Crystal, Symmetry, Method, Remark, Heat of formation [eV/atom], measured
MgCu2-type ZrZn2, -, r2SCAN+rVV10, -, -0.38, formation enthalpy -148 kJ/mol (298 K)
rutile-type nickel fluoride, -, "BEEF-vdW, with its ensemble's spread", -, -1.86, formation enthalpy -651.5 kJ/mol (298 K)
aluminum antimonide, F-43m, r2SCAN, -, -0.27, "formation enthalpy -50.2 kJ/mol, or -0.26 eV/atom (zincblende, 300 K)"
SrGeO3, Pm-3m, r2SCAN, -, -2.44, -
bertrandite Be4Si2O7(OH)2, -, B3LYP, -, -2.72, -
hexagonal diiron phosphide, -, MS2, -, -0.41, "formation enthalpy -160.3 kJ/mol (298 K, relative to white phosphorus)"
NaCl-type hafnium carbide, -, r2SCAN+rVV10, -, -1.12, "formation enthalpy -225.9 kJ/mol (cubic, 298 K)"
FeB-type lanthanum monosilicide, -, revPBE+D3, -, -0.80, formation enthalpy -130 kJ/mol (298 K)
manganese(III) oxide, Pbca, LDA, -, -1.77, formation enthalpy -958 kJ/mol (orthorhombic)
Cs2TeI6, Fm-3m, "r2SCAN, corrected for spin-orbit coupling", -, -0.94, -
beryllium silicate, R-3, "PET-MAD (a learned potential that was trained on r2SCAN), at its own relaxed structure and not DFT's", -, -3.02, "formation enthalpy -2117 kJ/mol, or -3.134 eV/atom (298 K)"
ordered In0.5Al0.5P, I-42d, LDA, -, -0.41, -
olivine lithium manganese phosphate, -, PBE+D3, D3 may have made this false, -2.17, -
tetragonal thallium indium diselenide, -, revTPSS, -, -0.55, -
ytterbium dialuminide, Fd-3m, RPBE, -, -0.39, -
LiSrBO3, P21/c, SCAN, -, -2.88, -